DFT results

Formula & Space group & Functional & Result \\
\hline
Sr2Ir2Sn & C2/c & r2SCAN & imaginary dielectric function ε2 (interband only) at 0.5 eV 27; imaginary dielectric function ε2 (interband only) at 0.75 eV 24; imaginary dielectric function ε2 (interband only) at 1 eV 22; imaginary dielectric function ε2 (interband only) at 1.25 eV 18; imaginary dielectric function ε2 (interband only) at 1.5 eV 17; imaginary dielectric function ε2 (interband only) at 2 eV 16 \\
La4CuN & Pmmn, #59 & r2SCAN & imaginary dielectric function ε2 (interband only) at 3 eV 7.1; imaginary dielectric function ε2 (interband only) at 5 eV 4.9 \\
Hf2Co3Ni & R-3m, #166 & r2SCAN & imaginary dielectric function ε2 (interband only) at 0.5 eV 54; imaginary dielectric function ε2 (interband only) at 0.75 eV 47; imaginary dielectric function ε2 (interband only) at 1 eV 49; imaginary dielectric function ε2 (interband only) at 1.25 eV 44; imaginary dielectric function ε2 (interband only) at 1.5 eV 38; imaginary dielectric function ε2 (interband only) at 2 eV 31 \\
RhPdPt & P3m1, #156 & r2SCAN & imaginary dielectric function ε2 (interband only) at 0.5 eV 152; imaginary dielectric function ε2 (interband only) at 0.75 eV 93; imaginary dielectric function ε2 (interband only) at 1 eV 64; imaginary dielectric function ε2 (interband only) at 1.25 eV 43; imaginary dielectric function ε2 (interband only) at 1.5 eV 31; imaginary dielectric function ε2 (interband only) at 2 eV 22 \\
MgPtAu2 & P4/mmm, #123 & r2SCAN & imaginary dielectric function ε2 (interband only) at 0.5 eV 34; imaginary dielectric function ε2 (interband only) at 0.75 eV 42; imaginary dielectric function ε2 (interband only) at 1 eV 29; imaginary dielectric function ε2 (interband only) at 1.25 eV 32; imaginary dielectric function ε2 (interband only) at 1.5 eV 31; imaginary dielectric function ε2 (interband only) at 2 eV 26 \\
SrAu4Al & Cmcm, #63 & r2SCAN & imaginary dielectric function ε2 (interband only) at 0.5 eV 96; imaginary dielectric function ε2 (interband only) at 0.75 eV 73; imaginary dielectric function ε2 (interband only) at 1 eV 60; imaginary dielectric function ε2 (interband only) at 1.25 eV 38; imaginary dielectric function ε2 (interband only) at 1.5 eV 26; imaginary dielectric function ε2 (interband only) at 2 eV 14 \\
Mn2Au5 & C2/m, #12 & r2SCAN & imaginary dielectric function ε2 (interband only) at 0.5 eV 38; imaginary dielectric function ε2 (interband only) at 0.75 eV 39; imaginary dielectric function ε2 (interband only) at 1 eV 52; imaginary dielectric function ε2 (interband only) at 1.25 eV 44; imaginary dielectric function ε2 (interband only) at 1.5 eV 31; imaginary dielectric function ε2 (interband only) at 2 eV 22 \\
Ca4RuAg & C2/c, #15 & r2SCAN & imaginary dielectric function ε2 (interband only) at 3 eV 5.4; imaginary dielectric function ε2 (interband only) at 5 eV 2.6 \\
Ru2ZrSn & P4/mmm, #123 & r2SCAN & imaginary dielectric function ε2 (interband only) at 0.5 eV 45; imaginary dielectric function ε2 (interband only) at 0.75 eV 25; imaginary dielectric function ε2 (interband only) at 1 eV 19; imaginary dielectric function ε2 (interband only) at 1.25 eV 19; imaginary dielectric function ε2 (interband only) at 1.5 eV 20; imaginary dielectric function ε2 (interband only) at 2 eV 19 \\
La3MgN & Pmmm & r2SCAN+rVV10 & imaginary dielectric function ε2 (interband only) at 3 eV 6.6; imaginary dielectric function ε2 (interband only) at 5 eV 5.9 \\
TiNbGa2 & Amm2, #38 & r2SCAN & imaginary dielectric function ε2 (interband only) at 3 eV 14; imaginary dielectric function ε2 (interband only) at 5 eV 8.6 \\
Ag5TeO5 & C2/m & r2SCAN & imaginary dielectric function ε2 (interband only) at 0.5 eV 1.4; imaginary dielectric function ε2 (interband only) at 0.75 eV 2.1; imaginary dielectric function ε2 (interband only) at 1 eV 2.2; imaginary dielectric function ε2 (interband only) at 1.25 eV 2.6; imaginary dielectric function ε2 (interband only) at 1.5 eV 5.2; imaginary dielectric function ε2 (interband only) at 2 eV 3.4 \\
RhZn2Al & I4/mmm, #139 & r2SCAN & imaginary dielectric function ε2 (interband only) at 0.5 eV 7.0; imaginary dielectric function ε2 (interband only) at 0.75 eV 6.1; imaginary dielectric function ε2 (interband only) at 1 eV 9.1; imaginary dielectric function ε2 (interband only) at 1.25 eV 17; imaginary dielectric function ε2 (interband only) at 1.5 eV 14; imaginary dielectric function ε2 (interband only) at 2 eV 13 \\
KCaReH9 & Pnma, #62 & r2SCAN & imaginary dielectric function ε2 (interband only) at 0.5 eV 2.8; imaginary dielectric function ε2 (interband only) at 0.75 eV 6.3; imaginary dielectric function ε2 (interband only) at 1 eV 4.4; imaginary dielectric function ε2 (interband only) at 1.25 eV 2.0; imaginary dielectric function ε2 (interband only) at 1.5 eV 2.3; imaginary dielectric function ε2 (interband only) at 2 eV 4.7 \\
HfRhPd2 & P4/mmm, #123 & r2SCAN & imaginary dielectric function ε2 (interband only) at 0.5 eV 21; imaginary dielectric function ε2 (interband only) at 0.75 eV 20; imaginary dielectric function ε2 (interband only) at 1 eV 19; imaginary dielectric function ε2 (interband only) at 1.25 eV 15; imaginary dielectric function ε2 (interband only) at 1.5 eV 12; imaginary dielectric function ε2 (interband only) at 2 eV 21 \\
CoPd7 & I4/mmm, #139 & r2SCAN & imaginary dielectric function ε2 (interband only) at 0.5 eV 86; imaginary dielectric function ε2 (interband only) at 0.75 eV 61; imaginary dielectric function ε2 (interband only) at 1 eV 57; imaginary dielectric function ε2 (interband only) at 1.25 eV 42; imaginary dielectric function ε2 (interband only) at 1.5 eV 32; imaginary dielectric function ε2 (interband only) at 2 eV 20 \\
RuIrGaAl & F-43m, #216 & r2SCAN & imaginary dielectric function ε2 (interband only) at 3 eV 12; imaginary dielectric function ε2 (interband only) at 5 eV 6.8 \\
SrZnIn6 & P4/mmm & r2SCAN & imaginary dielectric function ε2 (interband only) at 3 eV 14; imaginary dielectric function ε2 (interband only) at 5 eV 2.4 \\
MnTiN2 & I41/amd, #141 & r2SCAN & imaginary dielectric function ε2 (interband only) at 0.5 eV 45; imaginary dielectric function ε2 (interband only) at 0.75 eV 21; imaginary dielectric function ε2 (interband only) at 1 eV 19; imaginary dielectric function ε2 (interband only) at 1.25 eV 14; imaginary dielectric function ε2 (interband only) at 1.5 eV 10; imaginary dielectric function ε2 (interband only) at 2 eV 6.5 \\
YPd4In2Ga & R-3m, #166 & r2SCAN & imaginary dielectric function ε2 (interband only) at 0.5 eV 79; imaginary dielectric function ε2 (interband only) at 0.75 eV 45; imaginary dielectric function ε2 (interband only) at 1 eV 31; imaginary dielectric function ε2 (interband only) at 1.25 eV 21; imaginary dielectric function ε2 (interband only) at 1.5 eV 13; imaginary dielectric function ε2 (interband only) at 2 eV 8.5 \\
ordered BaGa1.5Al0.5 & Fmmm, #69 & r2SCAN & imaginary dielectric function ε2 (interband only) at 3 eV 12; imaginary dielectric function ε2 (interband only) at 5 eV 7.8 \\
AcH2 & Fm-3m, #225 & r2SCAN & imaginary dielectric function ε2 (interband only) at 0.5 eV 0.00; imaginary dielectric function ε2 (interband only) at 0.75 eV 0.00; imaginary dielectric function ε2 (interband only) at 1 eV 0.00; imaginary dielectric function ε2 (interband only) at 1.25 eV 0.00; imaginary dielectric function ε2 (interband only) at 1.5 eV 0.00; imaginary dielectric function ε2 (interband only) at 2 eV 2.0 \\
Ca5Ag3 & I4/mcm & r2SCAN & imaginary dielectric function ε2 (interband only) at 0.5 eV 80; imaginary dielectric function ε2 (interband only) at 0.75 eV 49; imaginary dielectric function ε2 (interband only) at 1 eV 34; imaginary dielectric function ε2 (interband only) at 1.25 eV 21; imaginary dielectric function ε2 (interband only) at 1.5 eV 13; imaginary dielectric function ε2 (interband only) at 2 eV 5.8 \\
CaYPtCu & F-43m, #216 & r2SCAN & imaginary dielectric function ε2 (interband only) at 3 eV 7.1; imaginary dielectric function ε2 (interband only) at 5 eV 8.1 \\